Calculated properties

With r2SCAN+rVV10, we obtain for an isolated Mo atom on a WSe2 monolayer under 1.5% in-plane biaxial tensile strain a shortest distance to an Se atom at the transition state of the lowest-barrier hop of 2.85 Å, a height above the topmost atom of the clean surface at the saddle point of the lowest-barrier hop of 2.31 Å, a Bader charge at the saddle point of the lowest-barrier hop of 0.30 e and an adatom spin moment magnitude (Hirshfeld) at the lowest-barrier hopping saddle point of 5.20 μB.
Calculations on the etch step (*O)2HfF2 + HF(g) → (*O)HfF3 + *OH (HF breaking the Hf-O back bond; once the site has reacted with 1 HF; Hf in place of the reacting Si atom; the site also has a dative bond to *OH) on α-cristobalite SiO2(101) with 4.9 single silanols per nm² (1.63 nm² cell) with RPBE//r2SCAN+rVV10 (remark: not checked against measurements; the path runs on past a lower adduct) yield a ΔE_rxn from isolated reactants to product of -0.12 eV.
Calculations on gaseous SiF3(hmds) (name: (bis(trimethylsilyl)amino)trifluorosilane) with ωB97M-V//ωB97X-D3(BJ) (remark: not checked against measurements) yield an ionisation energy (vertical) of 9.60 eV and an AIE of 9.02 eV.
With r2SCAN meta-GGA, we obtain for B-site Ga at a perfect (undissociated) screw dislocation in BN in F-43m (b = 1/2⟨110⟩, u = ⟨110⟩, minimum-energy core found, linear defect density of one per 10.2 Å) (remark: this method missed its lab check in Si) a defect–dislocation interaction energy at defect charge q = 0, with attraction counted as positive of 1.06 eV.
With RPBE + harmonic transition-state theory on rescaled rev-vdW-DF2 geometries and vibrations, we obtain for H migration at W(100) (toward the bulk) (from the most stable absorbed state of H at depth ≤ 2.15 Å to that at depth 2.15–4.3 Å, at 1.2 atoms/nm², tunneling ignored) (remark: the same calculation in rev-vdW-DF2 missed its lab check) a log10 k (k in s⁻¹) at 200 °C of 9.0, a log10 k (k in s⁻¹) at 300 °C of 9.7 and a log10 k (k in s⁻¹) at 400 °C of 10.3.
Calculations on a short-circuited W(110)/ZrO2(001)/W(110) capacitor with a polar Pca2_1 film (8 cation planes thick, bcc W strained to fit the film, abrupt single-domain model, polarization counted from cubic fluorite, polarized from bottom to top, with one O moved from the film's outermost layer into the electrode at the bottom interface, one per 80 Å², neutral cell, planes counted from the interface that the polarization points away from) with r2SCAN+rVV10 (remark: not checked against measurements) yield an out-of-plane polar displacement of cations relative to anions in cation layer 2 of 0.28 Å, an out-of-plane polar displacement of cations relative to anions in cation layer 3 of 0.30 Å, an out-of-plane polar displacement of cations relative to anions in cation layer 4 of 0.30 Å, an out-of-plane polar displacement of cations relative to anions in cation layer 5 of 0.31 Å, an out-of-plane polar displacement of cations relative to anions in cation layer 6 of 0.31 Å and an out-of-plane polar displacement of cations relative to anions in cation layer 7 of 0.31 Å.
Calculations on the etch step (*Si)(*SiH)2Si(OCH3) + HCl(g) → (*Si)(*SiH)SiCl(OCH3) + *SiH2 (HCl breaking the Si-Si chain bond) on Si(110), with one H on each top Si atom (1.25 nm² cell) with transition-state theory on RPBE//r2SCAN+rVV10 (remark: r2SCAN+rVV10 missed its lab check on barriers) yield a log10(r/s⁻¹) for barrier crossing per vacant site from the gas at 1 Torr and 25 °C of -27.5, a log10(r/s⁻¹) for barrier crossing per vacant site from the gas at 1 Torr and 250 °C of -14.4 and a log10(r/s⁻¹) for barrier crossing per vacant site from the gas at 1 Torr and 600 °C of -7.3.
With r2SCAN+rVV10, we obtain for the ligand transfer F* + BBr3 → Br* + BFBr2, which hands Br to a top In atom (originally bonded to 6 F) on (01-12) InF3 (in-plane supercell area: 1.17 nm2) (remark: not checked against measurements; includes a rearrangement after desorption) a ΔE_des of the gaseous product of 0.09 eV.
With DFT (PBEsol), we obtain for the band of the Mo-F stretch of F bonded to Mo (one mode per cell) at the reacting site after the step O-H* + (O)2MoF4* → (O)3MoF3* + HF (earlier: MoF6 binds at O-H and loses F as HF, then the grafted group loses F as HF to another O-H) on hydroxylated α-Al2O3(0001) with a bridging OH density of 15.3 nm⁻² (slab model with a cell area of 1.4 nm²) (remark: such values missed their lab check in r2SCAN+rVV10; the product may have lower forms; less sure, as it couples to atoms that were held) a harmonic vibrational wavenumber ν̃ of 649 cm⁻¹.
Calculations on the tin-sulfur pair (Sn_Ge–S_Ge) in diamond-cubic Ge in Fd-3m (N↑ − N↓ equivalent to 1 μB at q = +1 and 0 μB at q = 0) with HSE06 hybrid DFT (remark: it has rearranged away from the named sites; such values missed their lab check) yield a lattice relaxation energy in charge state 0, starting from the relaxed structure of charge state +1 of 0.14 eV.
Calculations on the third transition state in the aqueous cleavage of the Ti-N bond of Ti(OH)3-NHTi(OH)3 (a cluster model of the oxidised surface of a nitride of Ti) by HF2⁻ (3 further explicit waters, etchant at 1 mol/L, a path on which the metal first binds the new group; at this point: Ti-N breaks) with ωB97M-V/SMD//B3LYP-D4 yield a Wiberg bond index of the Ti–N bond to the leaving group of 0.04.
Calculations on the reaction Ta-O + H2S → Ta-SH + H-O of one molecule with one Ta-O bond in vitreous Ta2O5 (attack at the Ta of one TaO6 unit, 1.94 Å bond picked for low final-state energy, leaving O shared by 2 Ta with a bridging angle of 133°) with PBE0-D3(BJ) on r2SCAN+rVV10 geometries (remark: a learned potential made the glass; the attacked bond doesn't fully break; a higher saddle may lie on the way) yield a computed supercell bandgap at the Γ point in the transition state of 4.66 eV.
Calculations on the vacancy-sulfur pair (V_In–S_P) in zinc blende InP in F-43m (lowest-energy structure taken separately for each charge) with DD-r2SCAN (remark: the spin is unsure) yield a P_min (q = 0), lowest principal value of the elastic dipole tensor P_ij (P > 0 for expansion) of -5.1 eV, a second-largest principal component of the elastic dipole tensor for charge state 0 (positive if the defect expands the lattice) of -4.9 eV and a maximum eigenvalue of the elastic dipole tensor P_ij for q = 0 (positive = expansive) of 0.0 eV.
With r2SCAN meta-GGA, we obtain for a Ga atom (bonded to 4 O; 3.87 Å from the defect) at interstitial H (charge -1; as H on metal; nearest metals Ga at 1.5 Å, In at 2.3 Å, Ga at 2.3 Å, Ga at 3.5 Å and Ga at 3.5 Å) in amorphous In-Ga-O with In:Ga = 1:5 (remark: such values missed their lab check; a learned potential made the glass; usually not the lowest form at this charge; includes a lasting rearrangement of the glass) a ⁷¹Ga C_Q of -28.3 MHz and a quadrupole asymmetry parameter η of 0.62.
Calculations on the reaction N(surface) + 3 HBr(g) → 3 Br(surface) + NH3(g) on GaN(10-10), initially unterminated, after 4.1 N/nm² were exchanged for 3 Br each (in-plane supercell area: 0.99 nm2) with HSE06//r2SCAN+rVV10 (remark: not checked against measurements; a rebuilt layer, which a real surface needn't reach) yield an average reaction energy from zero to this coverage of -3.08 eV and an average ΔE of reaction over the coverage range from 3.0 per nm² to the present coverage of -2.07 eV.
Calculations on PF2 adsorbed on the Al/Ru-terminated RuAl(110) surface with rev-vdW-DF2 yield a q_Bader(ads) of -0.31 e, a Δφ on adsorption at 1.01 nm² per adsorbate of 0.44 eV and a highest adsorbate normal-mode frequency (harmonic approximation) of 762 cm⁻¹.
Calculations on the oxidation of the Si-Si bond in the silicon cluster model SiH(SiH3)2-SiH3 by H2O2 in aqueous solution (1 M etchant plus 6 more explicit water molecules, one-step oxidation channel, not the lowest channel identified) with ωB97M-V/C-PCM//B3LYP-D4 (remark: this method missed its lab check) yield a largest free energy barrier at 25 °C measured from the reactants or any preceding minimum of 134.4 kJ mol⁻¹.
Calculations on Mg-doped polar orthorhombic (Pca2_1) ZrO2 with Mg on 3.12% of cation sites, compensating vacancies on 1.56% and uncompensated vacancies on 1.56% of the O sites (unstressed, disorder represented by a single Zr31MgO62 quasirandom cell) with DFT (PBEsol) (remark: not checked against measurements) yield an a lattice parameter of 5.242 Å, a cell parameter b of 5.045 Å and a lattice parameter c of 5.075 Å.
With HSE06 ΔSCF, we obtain for an O atom (bonded to 3 Al at 1.81 to 1.95 Å; 2.0 Å from the defect's centre; 3.0 Å into the amorphous Al2O3 from the interface) at an O vacancy (charge +2; 3.7 Å into the amorphous Al2O3 from the interface) in a stack of amorphous Al2O3 on amorphous SiO2 (remark: atoms' shifts narrowly missed their lab check; one small model of the interface; includes a wider rearrangement of the stack) a XPS binding-energy shift of O 1s from the same atom's defect-free value of 1.40 eV.
With harmonic transition-state theory on optB88-vdW//rev-vdW-DF2, we obtain for the reaction MoH2Cp2* → MoH2(Cp)* + (Cp)* on Si-terminated Mo5Si3(110) (remark: the same calculation in rev-vdW-DF2 missed its lab check on barriers; the saddle has no imaginary mode on a rigid slab; DFT didn't follow the whole path) a log10(k_f/s⁻¹) at 200 °C of 10.9, a log10(k_f/s⁻¹) at 300 °C of 11.3, a log10(k_f/s⁻¹) at 400 °C of 11.6, a log10 of the reverse rate constant in s⁻¹ at 300 °C, per site at unit coverages of -0.7 and a log₁₀ of the surface reaction probability per collision from the gas phase at 300 °C of 0.0.
Calculations on an O atom (bonded to 3 In and 1 Zn at 2.00 to 2.31 Å) in amorphous In-Zn-O with In:Zn = 1:1 (pristine structure from quench run 6) with r2SCAN meta-GGA (remark: such values missed their lab check; a learned potential made the glass; the sign means little, as η is near 1) yield a ¹⁷O NMR quadrupolar coupling parameter C_Q of -2.90 MHz and a quadrupole asymmetry parameter η of 0.97.
With r2SCAN+rVV10, we obtain for a Cl atom (in Cl3Zr; bonded to Zr, and to Ga of the surface; one of 2 alike) of reacted ZrCl4 (split into Cl3Zr (on Ga and O) and Cl (on Ga)) on clean β-Ga2O3(010) surface (surface coverage 0.73 nm⁻²) (remark: the surface is metastable, as it has a lower form; other products may be lower) a r(Cl-Zr) of 2.67 Å, a r(Cl_ads–Ga_surf) of 2.26 Å and a z − z(top heavy atom of the adsorbate-free surface) of 1.8 Å.
With rev-vdW-DF2, we obtain for the reaction Mo((CH3)3CN)2* → Mo((CH3)3CN)* + (CH3)3CN* on Mo/N-terminated β-Mo2N(001) (remark: this method missed its lab check; the program warned about an electronic state) an energy barrier for the surface reaction from the adsorbed initial state of 1.78 eV.
Calculations on the (111) surface of PbSe in Fm-3m (17.8 Å slab, with a stepped cut in a cell of 4.37 × 7.57 Å, for the outermost Pb atom) with r2SCAN meta-GGA (remark: may depend on the slab's thickness) yield a Bader effective charge Q of 0.79 e and a minimum Pb-Se distance of 2.745 Å.